Computed values

| Compound | Symmetry | Case | Method | Remark | Result |
|---|---|---|---|---|---|
| MoTi5 | P-3m1 | on the lattice of V5Mo | r2SCAN | - | average nearest-neighbor distance ⟨dNN⟩ 2.574 Å; mean first-shell distance at the Ti site 2.751 Å |
| TaMo2WO8 | P2/m | +3.38% shear strain between [100] and [001] | r2SCAN | - | average nearest-neighbor distance ⟨dNN⟩ 1.978 Å; minimum first-shell coordination distance d_min of Ta 2.009 Å; maximum first-shell Ta–neighbour separation r_max 2.029 Å |
| Pt3Fe5Mn2 | P2/m | on the lattice of Mn2Fe5Ni3 | PBEsol | doubtful | average nearest-neighbor distance ⟨dNN⟩ 2.370 Å; average Pt-site bond length (12 nearest neighbors) 2.500 Å |
| Nb8Ta | I4/mmm | on the lattice of V8Ta | r2SCAN | - | average nearest-neighbor distance ⟨dNN⟩ 2.613 Å; average Nb-site bond length (14 nearest neighbors) 2.796 Å |
| Co6FeW | P4/mmm | - | PBEsol | not the ground state; doubtful | average nearest-neighbor distance ⟨dNN⟩ 2.449 Å; a-axis lattice constant 4.954 Å; average Co-site bond length (12 nearest neighbors) 2.475 Å |
| Na2LiCa6N3Te3 | C2/m | on the lattice of Na2LiCa6N3Se3 | r2SCAN | - | average nearest-neighbor distance ⟨dNN⟩ 2.442 Å; mean first-shell distance at the Te site 3.270 Å |
| Bi2GaIn | C2/m | +2.4% biaxial strain in the (001) plane, other dimensions held | r2SCAN | - | average nearest-neighbor distance ⟨dNN⟩ 2.920 Å; minimum first-shell coordination distance d_min of In 2.888 Å; maximum first-shell In–neighbour separation r_max 3.935 Å |
| Sn2InPd4Sb | I4/mmm | on the lattice of Au4InSn2Sb | r2SCAN | - | average nearest-neighbor distance ⟨dNN⟩ 2.831 Å; average Pd-site bond length (6 nearest neighbors) 2.844 Å |